DFT results

## 4H-SiC in P63mc, H on C's site, 4H polytype, quasi-cubic (k) C site, charge +1, H relaxed off the site, no free-carrier scattering, 1e20 defects/cm³, averaged over directions
PBEsol (partly with r²SCAN force constants) + T-matrix and Boltzmann transport results
remark: the same calculation in r2SCAN missed its lab check on dopants that give free carriers; the defect's scattering is probably a little low; from a small supercell, whose images affect the defect strongly; rough, as an atom is too loosely held to be harmonic
decrease in the lattice contribution to the thermal conductivity at 300 K: 72 %
added lattice thermal resistivity Δ(1/κ<sub>L</sub>) at 300 K: 6.1 m K/kW